crystal  symmetry  system  method  result
tetragonal CuIn₂O₄  P4/ncc  on the lattice of Bi2CuO4  HISS  maximum atom-resolved spin moment 0.748 μB
RbCaH2F  P4/mmm  -  PBEsol  computed energy band gap 2.82 eV
hexagonal CdSrOTe  P6₃mc  -  HISS  mean atomic volume 25.8 Å3/atom
Sn4TiS4Se6  P3m1  -  HSE06+D3(BJ)  computed Eg (direct) 1.165 eV
tetragonal Hf₄CO₃  P4/mmm  on the lattice of Hf4CN3  r²SCAN  average DOS within approximately ±0.2 eV of the Fermi level 0.390 states/eV per atom
rhombohedral MgZn₆S₆Se  R3m  -  HSE06  CBM effective mass 0.20 m₀
Lu2AgO2  I4/mmm  -  HSE06  mean atomic volume 17.3 Å3/atom
tetragonal AcLi₂BSe₄  I-42m  -  r2SCAN+D3(BJ)-ATM  static dielectric constant ε0 11.1